Formula, Case, Functional, Remark, "Core-level Si 2p3/2 binding energy (from the vacuum level of the adsorbate-free surface, calibrated to one measured line) [eV]", Core-level Si 2p3/2 binding-energy shift (relative to the substrate's own line) [eV]
"(NH₂ + H)/Si(100)-(2×1) (one pair per dimer, all NH₂ on one side of the row)", "surface Si atom (bonded to N and Si, and to F and Cl of the adsorbate; 0.5 Å above the adsorbate-free surface's top heavy atom) beside reacted ClF3 (split into Cl (on Si) and 3 × F (on Si)), surface coverage 0.85 nm⁻²", HSE06 ΔSCF on r2SCAN+rVV10 geometries, other products may be lower, 106.43, 3.08